First-principles data

r2SCAN meta-GGA run on Sc2GeO5 in C2/c finished: self-trapped hole (STH) binding energy = 1.07 eV, STH level depth = 2.49 eV
r2SCAN meta-GGA run on Zn8Te7S in F-43m (remark: no self-trapped carrier was found) finished: self-trapped hole (STH) binding energy = 0.00 eV
r2SCAN meta-GGA run on ordered In₀.₁₂₅Al₀.₈₇₅N in Cm, No. 8 (remark: no self-trapped carrier was found) finished: self-trapped hole (STH) binding energy = 0.00 eV
r2SCAN meta-GGA run on CsHf2(AsO4)3 in R-3c finished: self-trapped hole (STH) binding energy = 0.887 eV, STH level depth = 2.42 eV